DFT results

VN in P-6m2, In migration by the vacancy mechanism, on V's site, paired with a vacancy of V, rich limits set by the pure elements or spontaneous vacancies, ignoring other compounds by RPBE on r²SCAN geometries (remark: the same calculation in r2SCAN missed its lab check; a structure wasn't relaxed in its final electronic state; diffusion in real samples may be far faster) → diffusion activation energy at the equilibrium vacancy concentration under V-rich conditions 5.83 eV, diffusion activation energy at the equilibrium vacancy concentration under N-rich conditions 3.88 eV
OsAl in Pm-3m, No. 221, vacancy-mediated migration of Co, Al sublattice, paired with V_Al, rich limits at the elemental references or the onset of spontaneous vacancy formation, other compounds not considered by DFT (r2SCAN) (remark: this method missed its lab check; an upper bound; diffusion in real samples may be far faster) → diffusion activation energy at the equilibrium vacancy concentration under Os-rich conditions 6.11 eV, diffusion activation energy at the equilibrium vacancy concentration under Al-rich conditions 6.99 eV
NbN in P-6m2, Cr migration by the vacancy mechanism, on Nb's site, paired with a vacancy of Nb, rich limits set by the pure elements or spontaneous vacancies, ignoring other compounds by DFT (r2SCAN) (remark: this method missed its lab check; diffusion in real samples may be far faster) → diffusion activation energy at the equilibrium vacancy concentration under Nb-rich conditions 5.90 eV, diffusion activation energy at the equilibrium vacancy concentration under N-rich conditions 3.24 eV
Au in Fm-3m, Bi migration by the vacancy mechanism, on Au's site, paired with a vacancy of Au by RPBE on r²SCAN geometries (remark: the same calculation in r2SCAN missed its lab check on differences between solutes) → activation energy of diffusion with equilibrium vacancies 0.54 eV, diffusion activation energy at constant vacancy concentration 0.25 eV
ScAl in Pm-3m, Ca migration by the vacancy mechanism, starting from Ca on Al's site and a vacancy of Al, whose lowest pair has Ca moved to Sc's site, rich limits set by the pure elements or spontaneous vacancies, ignoring other compounds by optB86b-vdW on r²SCAN geometries (remark: the same calculation in r2SCAN missed its lab check; the whole cell distorts, so it may depend on the cell's size; an upper bound; diffusion in real samples may be far faster) → diffusion activation energy at the equilibrium vacancy concentration under Sc-rich conditions 2.98 eV, diffusion activation energy at the equilibrium vacancy concentration under Al-rich conditions 3.93 eV
NbAl$_3$ in I4/mmm, No. 139, vacancy-mediated migration of Ca, Al sublattice, paired with V_Al, rich limits at the elemental references or the onset of spontaneous vacancy formation, other compounds not considered by optB86b-vdW on r²SCAN geometries (remark: the same calculation in r2SCAN missed its lab check; diffusion in real samples may be far faster) → diffusion activation energy at the equilibrium vacancy concentration under Nb-rich conditions 2.91 eV, diffusion activation energy at the equilibrium vacancy concentration under Al-rich conditions 3.47 eV
Zr in P6$_3$/mmc, No. 194, vacancy-mediated migration of In, on the Zr sublattice, in a pair with one Zr vacancy by DFT (r2SCAN) (remark: this method missed its lab check on differences between solutes) → activation energy of diffusion with equilibrium vacancies 3.08 eV, diffusion activation energy at constant vacancy concentration 0.78 eV
Ti$_2$AlN in P6$_3$/mmc, No. 194, vacancy-mediated migration of La, on the Al sublattice, in a pair with one Al vacancy by PBEsol on r²SCAN geometries (remark: the same calculation in r2SCAN missed its lab check; diffusion in real samples may be far faster) → E$_a$ for diffusion, equilibrium c$_v$, vs. bulk Al 3.28 eV
TiAl$_3$ in I4/mmm, No. 139, vacancy-mediated migration of Re, solute Re substituted for Al plus an Al vacancy as the starting pair, whose minimum-energy configuration has Re on the Ti site, rich conditions bounded by the pure elements or by vacancies forming spontaneously, ignoring competing phases by DFT (r2SCAN) (remark: this method missed its lab check; diffusion in real samples may be far faster) → diffusion activation energy at the equilibrium vacancy concentration under Ti-rich conditions 2.91 eV, diffusion activation energy at the equilibrium vacancy concentration under Al-rich conditions 3.49 eV
Ni$_2$Al$_3$ in P-3m1, No. 164, vacancy-mediated migration of Ca, Al sublattice, paired with V_Al, rich limits at the elemental references or the onset of spontaneous vacancy formation, other compounds not considered by optB86b-vdW on r²SCAN geometries (remark: the same calculation in r2SCAN missed its lab check; diffusion in real samples may be far faster) → diffusion activation energy at the equilibrium vacancy concentration under Ni-rich conditions 2.39 eV, diffusion activation energy at the equilibrium vacancy concentration under Al-rich conditions 3.42 eV
TaC in Fm-3m, No. 225, vacancy-mediated migration of La, Ta sublattice, paired with V_Ta, rich limits at the elemental references or the onset of spontaneous vacancy formation, other compounds not considered by RPBE on r²SCAN geometries (remark: the same calculation in r2SCAN missed its lab check; diffusion in real samples may be far faster) → diffusion activation energy at the equilibrium vacancy concentration under Ta-rich conditions 7.25 eV, diffusion activation energy at the equilibrium vacancy concentration under C-rich conditions 6.83 eV
ZrSi$_2$ in Cmcm, No. 63, vacancy-mediated migration of W, on Zr's site, paired with a Zr vacancy, axes c < a < b, rich limits from the pure elements or spontaneous vacancy formation, competing phases ignored by RPBE on r²SCAN geometries (remark: the same calculation in r2SCAN missed its lab check; an upper bound; diffusion in real samples may be far faster) → diffusion activation energy at the equilibrium vacancy concentration under Zr-rich conditions 7.16 eV, diffusion activation energy at the equilibrium vacancy concentration under Si-rich conditions 5.50 eV
MoC in P-6m2, No. 187, vacancy-mediated migration of Zr, Mo sublattice, paired with V_Mo, rich limits at the elemental references or the onset of spontaneous vacancy formation, other compounds not considered by PBEsol on r²SCAN geometries (remark: the same calculation in r2SCAN missed its lab check; diffusion in real samples may be far faster) → diffusion activation energy at the equilibrium vacancy concentration under Mo-rich conditions 8.94 eV, diffusion activation energy at the equilibrium vacancy concentration under C-rich conditions 8.49 eV
RuAl in Pm-3m, No. 221, vacancy-mediated migration of Cd, Ru sublattice, paired with V_Ru, rich limits at the elemental references or the onset of spontaneous vacancy formation, other compounds not considered by DFT (r2SCAN) (remark: this method missed its lab check; an upper bound; diffusion in real samples may be far faster) → diffusion activation energy at the equilibrium vacancy concentration under Ru-rich conditions 3.89 eV, diffusion activation energy at the equilibrium vacancy concentration under Al-rich conditions 2.47 eV
Re in P6$_3$/mmc, No. 194, vacancy-mediated migration of Mg, on the Re sublattice, in a pair with one Re vacancy by RPBE on r²SCAN geometries (remark: the same calculation in r2SCAN missed its lab check on differences between solutes) → activation energy of diffusion with equilibrium vacancies 4.51 eV, diffusion activation energy at constant vacancy concentration 1.39 eV
Ni3Si in Pm-3m, Zn migration by the vacancy mechanism, on Ni's site, paired with a vacancy of Ni, rich limits set by the pure elements or spontaneous vacancies, ignoring other compounds by RPBE on r²SCAN geometries (remark: the same calculation in r2SCAN missed its lab check; an upper bound; diffusion in real samples may be far faster) → diffusion activation energy at the equilibrium vacancy concentration under Ni-rich conditions 2.19 eV, diffusion activation energy at the equilibrium vacancy concentration under Si-rich conditions 1.62 eV
Ti2AlC in P63/mmc, Cd migration by the vacancy mechanism, on Al's site, paired with a vacancy of Al by PBEsol on r²SCAN geometries (remark: the same calculation in r2SCAN missed its lab check; diffusion in real samples may be far faster) → E$_a$ for diffusion, equilibrium c$_v$, vs. bulk Al 3.74 eV
Ni2Si in Pnma, La migration by the vacancy mechanism, on Ni's site, paired with a vacancy of Ni, axes b < a < c, rich limits set by the pure elements or spontaneous vacancies, ignoring other compounds by optB86b-vdW on r²SCAN geometries (remark: the same calculation in r2SCAN missed its lab check; the whole cell distorts, so it may depend on the cell's size; diffusion in real samples may be far faster) → diffusion activation energy at the equilibrium vacancy concentration under Ni-rich conditions 1.87 eV, diffusion activation energy at the equilibrium vacancy concentration under Si-rich conditions 1.07 eV
Ti$_3$SiC$_2$ in P6$_3$/mmc, No. 194, vacancy-mediated migration of vanadium, on the Si sublattice, in a pair with one Si vacancy by DFT (r2SCAN) (remark: this method missed its lab check; diffusion in real samples may be far faster) → E$_a$ for diffusion, equilibrium c$_v$, vs. bulk Si 3.15 eV
MoP in P-6m2, No. 187, vacancy-mediated migration of Y, Mo sublattice, paired with V_Mo, rich limits at the elemental references or the onset of spontaneous vacancy formation, other compounds not considered by DFT (r2SCAN) (remark: this method missed its lab check; a structure wasn't relaxed in its final electronic state; diffusion in real samples may be far faster) → diffusion activation energy at the equilibrium vacancy concentration under Mo-rich conditions 6.10 eV, diffusion activation energy at the equilibrium vacancy concentration under P-rich conditions 4.69 eV
HfC in Fm-3m, No. 225, vacancy-mediated migration of Rh, Hf sublattice, paired with V_Hf, rich limits at the elemental references or the onset of spontaneous vacancy formation, other compounds not considered by optB86b-vdW on r²SCAN geometries (remark: the same calculation in r2SCAN missed its lab check; a lower path may be missing; diffusion in real samples may be far faster) → diffusion activation energy at the equilibrium vacancy concentration under Hf-rich conditions 11.46 eV, diffusion activation energy at the equilibrium vacancy concentration under C-rich conditions 10.04 eV
Ti in P6$_3$/mmc, No. 194, vacancy-mediated migration of Sb, on the Ti sublattice, in a pair with one Ti vacancy by PBEsol on r²SCAN geometries (remark: the same calculation in r2SCAN missed its lab check on differences between solutes) → activation energy of diffusion with equilibrium vacancies 2.66 eV, diffusion activation energy at constant vacancy concentration 0.45 eV
CoSi2 in Fm-3m, Fe migration by the vacancy mechanism, on Co's site, paired with a vacancy of Co, rich limits set by the pure elements or spontaneous vacancies, ignoring other compounds by PBEsol on r²SCAN geometries (remark: the same calculation in r2SCAN missed its lab check; an upper bound; a lower path may be missing; diffusion in real samples may be far faster) → diffusion activation energy at the equilibrium vacancy concentration under Co-rich conditions 4.63 eV, diffusion activation energy at the equilibrium vacancy concentration under Si-rich conditions 2.89 eV
Ag in Fm-3m, No. 225, vacancy-mediated migration of Ru, on the Ag sublattice, in a pair with one Ag vacancy by optB86b-vdW on r²SCAN geometries (remark: the same calculation in r2SCAN missed its lab check on differences between solutes) → activation energy of diffusion with equilibrium vacancies 2.22 eV, diffusion activation energy at constant vacancy concentration 1.27 eV